Q: What does r2SCAN+rVV10 give for Cu2Ge2MoTe5 (P-1)?
A: The largest atomic moment is 1.31 μB, the magnetisation is 0.00 T, the size of the spin polarisation at Fermi level is 0.00 % and the lead of parallel spins over the best other order is -40 meV per magnetic atom.